Q: What does r2SCAN meta-GGA give for Ni on a lattice site in elemental ruthenium (P63/mmc) (periodic simulation cell of 96 sites)?
A: The magnetic moment on the Ni atom is 0.00 μ_B.